DFT results

| Compound | Space group | System | Method | Remark | Result |
|---|---|---|---|---|---|
| AlBN2 | R3m, #160 | +2% biaxial (0001) strain at constant perpendicular cell length | SevenNet-l3i5 (machine-learned potential) | without LO-TO splitting | top optical phonon 974 cm-1 |
| Mg3MnO4 | C2/m | +1.5% uniaxial strain along [001] | HSE06 | - | net moment 0.00 μB/atom |
| tridymite-type AlPO4 | P63mc, #186 | (0001) in-plane biaxial strain of -1.2% | PBE+D4 | - | mean electron mass 0.65 m_e |
| Al2SeS | R3m, #160 | - | PBE+D3(BJ) | - | volume 22.9 Å³/atom |
| PtIn2 | I4/mcm, #140 | lattice parameters set to PtTl2 values | PBE | - | shear modulus (Hill average) 20.36 GPa; Young's modulus (Hill average) 53.29 GPa; elastic constant C11 77.92 GPa; elastic constant C12 28.86 GPa; elastic constant C13 19.92 GPa; elastic constant C33 131.3 GPa |
| Mo3CrS4Se4 | P3m1 | -0.8% uniaxial strain along [11-20] | rVV10 | - | volume 19.4 Å³/atom |
| SrPbHf2O6 | P4/mmm, #123 | - | PBEsol | - | volume 13.8 Å³/atom |
| GaAl2PAs2 | P3m1, #156 | under 2 GPa | LDA | - | calculated smallest direct gap 1.352 eV |
| SnC | P3m1, #156 | - | HSE06@PBE | - | calculated smallest direct gap 1.410 eV |
| HfGeSi2O8 | Immm, #71 | - | RPBE | - | hole mass (harmonic mean over directions) 1.630 m_e |
| YSc2In2N5 | Immm, #71 | - | MACE-MPA-0+D3(BJ) (machine-learned potential) | - | volume 12.4 Å³/atom |
| alpha-WSnO4 | - | - | r2SCAN | - | hole mass (harmonic mean over directions) 1.851 m_e |